Calculated properties

BaCd2 (#74) by anisotropic Eliashberg theory in r2SCAN => superconducting temperature by anisotropic Eliashberg theory in r2SCAN 0.6 K